Computed values

Within HSE06 with spin-orbit coupling, H3LiN2W (P-6m2) is found to have a HSE06 spin-splitting energy ΔE at the CBM of 19 meV, a HSE06+SOC band gap of 2.24 eV, a spin splitting at the top of the valence band with the HSE06 hybrid functional of 520 meV, a HSE06+SOC band gap indirectness (E_dir − Eg) of 0.22 eV and a valley splitting energy at the top of the valence band with the HSE06 hybrid functional of 520 meV.